At the r2SCAN+rVV10 level, ErSeI (space group Pmmn) (at 600 K) shows a lattice thermal conductivity of 1.2 W/(m K), an isotopically pure lattice thermal conductivity of 1.2 W/(m K), a lattice thermal conductivity in 100 nm grains of 1.0 W/(m K), a lattice thermal diffusivity of 1.0 mm²/s, an isochoric heat capacity of 1.21 MJ/(m³ K) and a heat capacity weighted anharmonic linewidth percent of frequency of 3.5.
At the DFT-r2SCAN level, Ag2CuInS4 (space group I-4) (at 300 K) (remark: metallic, and in good metals electrons carry most of the heat; the lattice part leaves out scattering by electrons, so may be too high) shows a lattice thermal conductivity of 2.8 W/(m K), an isotopically pure lattice thermal conductivity of 2.8 W/(m K), a lattice thermal conductivity in 100 nm grains of 1.7 W/(m K), a lattice thermal diffusivity of 1.6 mm²/s, an isochoric heat capacity of 1.75 MJ/(m³ K) and a heat capacity weighted anharmonic linewidth percent of frequency of 2.2.